{"formula": "B3N2P", "sg": "Imm2", "xc": "GGA-PBE", "a-axis length [angstrom]": 2.792, "lattice parameter b [angstrom]": 8.440, "unit-cell edge length c [angstrom]": 3.961, "crystallographic density Dx [g/cc]": 3.253, "average nearest-neighbour interatomic distance [angstrom]": 1.648}